Computed values

| Formula | Space group | Case | Theory | Remark | Net spin moment of the cell [μB] | Largest spin moment on one atom [μB] |
|---|---|---|---|---|---|---|
| In3Al2P4Sb | Cm, #8 | neutral In vacancy (VIn) (site 3 of 3), 30-atom cell | GGA-PBEsol | doubtful | 0.249 | 0.055 |
| KMnF3 | I4/mcm | Cr substituting for Mn, 1 in 8 | GGA-PBEsol | - | 1 | 4.265 |
| InGaZnO4 | R3m, #160 | Fe substituting for Ga (FeGa), 1 in 7 | WC | - | 5 | 3.991 |
| PbO | I4/m | Cu substituting for Pb, 1 in 12 | GGA-PBEsol | - | 1 | 0.602 |